{"compound": "Cs2NaGaBr6", "space_group": "Fm-3m, no. 225", "method": "GGA-PBEsol", "lowest optical-branch frequency at the BZ center (negative for an imaginary mode) [1/cm]": 15.41, "mean high-frequency relative permittivity": 3.581, "n_avg (long-wavelength limit, mean over directions)": 1.892, "birefringence (ne − no)": 0.000}
{"compound": "SbP3", "space_group": "R3, no. 146", "method": "HSE", "calculated direct band gap [eV]": 1.465}
{"compound": "Be2CuAlTe4", "space_group": "I-42m", "method": "PET-OMat-S (machine-learned potential)", "E_f [eV/atom]": -0.3}
{"compound": "Hf2AgCu", "space_group": "P4mm, no. 99", "method": "HSE", "near-Fermi-level density of states (DOS, window half-width ≈ 0.2 eV) [states/eV per atom]": 0.443, "Fermi velocity averaged over the Fermi surface [10⁵ m/s]": 5.187}